Task: estimate the optB88-vdW//r2SCAN+rVV10 result for the reaction [C6H6N]* + Mo(CO)6 → [C6H6N]Mo(CO)5* + CO at a full inhibitor layer of aniline (bound by aniline → C6H6N* + ½ H2; 4.5 per nm²), less one molecule per cell, on bare TiN(100) slab (supercell area of 1.78 nm²) (remark: not checked against measurements; its electronic state is in doubt).
Answer: energy barrier with respect to the adsorbed state 1.51 eV

Q: What does HSE06-D3(BJ)//r2SCAN+rVV10 give for the reaction C6H5FN* + H* → FC6H4NH2 at a full inhibitor layer of FC6H4NH2 (bound by FC6H4NH2 + OH* → C6H5NF* + H2O; 3.3 per nm²) on amorphous HfO2 with 6.7 OH per nm² (1.19 nm² cell) (remark: r2SCAN+rVV10 missed its lab check on layers' densities and losses; one patch of a glass that a learned potential made)?
A: The ΔE‡ is 1.18 eV, the reaction energy to the adsorbed products is 0.67 eV, the energy change of reaction, with the gaseous product released from the surface is 1.80 eV and the desorption energy of the gaseous by-product is 1.14 eV.